Calculated properties

compound	space group	system	method	V_rel(pair) − ΣV_rel(isolated defects) [Å^3]	largest shift in position of any host atom [Å]	QTAIM atomic charge q(Ta) [e]	minimum Ta-Cu distance [Å]	off-center displacement of Ta [Å]	QTAIM atomic charge q(H) [e]
Cu (copper)	Fm3̄m	interstitial H paired with Ta substituting for Cu, 108-site supercell, pair separation 4.05 Å, 1 common host neighbor, H coordinated by 6 Cu	DFT-r2SCAN	0.2	0.07	1.16	2.58	0.02	-0.29